Computed values

[r2SCAN] Mo substituting for Ni at the (110) twin boundary in MnP-type NiSi, substituting for Ni 2.9 Å from the boundary plane, one solute atom per 0.68 nm² (remark: not checked against measurements): solute segregation energy, referenced to a substitutional site in bulk NiSi (negative values favour segregation) = -0.25 eV